Simulation summary

- Ni4GaAl3 (P4/mmm): PBE density of states within about 0.4 eV of the Fermi energy 0.428 states/eV per atom
- Ga2S2Se (Cc), (010) surface, 6.6 Å film: PET-MAD-S 1.6 (machine-learned potential) surface energy 0.40 J m-2
- (3 1 1) diamond-cubic germanium surface (Fd$\bar{3}$m), 8.7-Å-thick slab passivated with hydrogen: HSE06 calculated energy gap 1.79 eV
- BiSbTe3 (C2/m), sheet, 2 layers: PBE+D3(BJ) EA 4.35 eV
- (0 0 1) lithium hexafluorotitanate surface (P4$_2$/mnm), d$_{slab}$ = 4.5 Å: PBE surface energy 0.25 J m-2
- FeB-type TiSi (Pnma), (001) surface, 5.0 Å film: PBE density of states within about 0.2 eV of the Fermi energy 1.253 states/eV per atom
- BiSb3S3Te3, Sn substituting for Sb (site 2 of 3) in a sheet, 1 in 6: r2SCAN (remark: doubtful: the moment doesn't fit the electron count, so bands are partly filled on this k-mesh) cell spin magnetic moment 0.556 μB, maximum site-projected spin moment 0.100 μB
- (1 0 0) ordered PtGe$_{0.5}$Si$_{0.5}$ surface (Pmn2$_1$), d$_{slab}$ = 7.3 Å: PBE density of states within about 0.2 eV of the Fermi energy 0.429 states/eV per atom